an O vacancy with added Cl near the interface of amorphous SiO2 on amorphous InGaZnO4 (model 2), 5.7 Å into the amorphous SiO2 from interface 1 | HISS (remark: one site in one model; one charge is only metastable; the same calculation in HSE06 missed its lab check) | E(+1/0) − EV, with EV of amorphous InGaZnO4: 4.30 eV
an O vacancy with added S near the interface of amorphous Al2O3 on amorphous InGaZnO4, 0.4 Å into the amorphous Al2O3 from interface 2 | HISS (remark: one site in one model; one charge is only metastable; a nearby site is lower; a lower state of another sort isn't counted; includes a wider rearrangement of the stack; the same calculation in HSE06 missed its lab check) | E(+2/+1) − EV, with EV of amorphous InGaZnO4: 4.75 eV